hexagonal C$_{2}$GaGeMo$_{4}$ (No. 187), uniaxial strain ε = -4.5% along [0001] by PET-MAD-S 1.6 (machine-learned potential) -> volume 13.1 Å^3/atom
Ti3V2N4 (C2/m), at 12 GPa by PBEsol -> volume 9.4 Å^3/atom